DFT results

PBEsol on HSE06 geometries run on monoclinic ZrO2 [P21/c], C on O's site next to a vacancy of O, charge +1, spin 1/2, on the O site with 4 Zr at a mean 2.21 Å and the O site with 3 Zr at a mean 2.09 Å, about C1 symmetry, nucleus: Zr with 6 O at 2.06 to 2.32 Å and 1 C at 2.39 Å, 2.39 Å from the atom with the most spin (remark: this charge is never the stable one; the isotropic part lacks core polarization) finished: axial hyperfine parameter b of ⁹¹Zr (defined by A∥ = a + 2b) = -5.55 MHz
r2SCAN on HSE06 geometries run on ordered Hf₀.₅Zr₀.₅O₂ [Pc], Sb_Hf, polar orthorhombic phase, Hf and Zr in alternate (001) planes, charge -2, spin 1/2, about C1 symmetry, nucleus: Zr with 7 O at 2.13 to 2.35 Å, with the most spin (remark: hardly checked against measurements for such a metal; this charge is never the stable one; a lower, rearranged state exists; the orbital term is left out, and may be large; the isotropic part lacks core polarization; in a test radical the isotropic part was over 25% off the all-electron value) finished: axial hyperfine parameter b of ⁹¹Zr (defined by A∥ = a + 2b) = -7.33 MHz